Calculated properties

Calculations on Al on Si's site next to Al on Si's site in diamond cubic Si (Fd-3m) (charge -1, spin 1/2, about D3d symmetry, nucleus: Si with 3 Si at 2.34 to 2.35 Å and 1 Al at 2.40 Å, 2.4 Å from the atom with the most spin, mean of 6 alike) with r²SCAN on HSE06 geometries (remark: the isotropic part lacks core polarization) yield a Si-29 contact hyperfine constant of -12.6 MHz and a ²⁹Si dipolar hyperfine coupling T (A∥ = a_iso + 2T) of -2.74 MHz.